Simulation summary

Compound  Symmetry  Functional  Result
tetragonal RhNiAl₂  P4/mmm, No. 123  MACE-MPA-0 (machine-learned potential)  modulus of rigidity (Hill average) 86.65 GPa; Young's modulus (Voigt–Reuss–Hill average) 224.3 GPa; elastic stiffness coefficient c11 263.7 GPa; elastic stiffness coefficient c12 142.9 GPa; elastic stiffness coefficient c13 140.0 GPa; elastic stiffness coefficient c33 265.2 GPa
cubic ordered CdTe₀.₂₅S₀.₇₅  P4̄3m, No. 215  PBEsol  modulus of rigidity (Hill average) 16.26 GPa; Young's modulus (Voigt–Reuss–Hill average) 44.44 GPa; highest zone-center phonon frequency of the computed cell 264.6 cm⁻¹; energy of mixing ΔE_mix (reference states: CdTe and CdS, both in space group F4̄3m) 30.13 meV per atom; Poisson's ratio (Hill) 0.366; longitudinal sound velocity v_l (polycrystalline) 3.858 km/s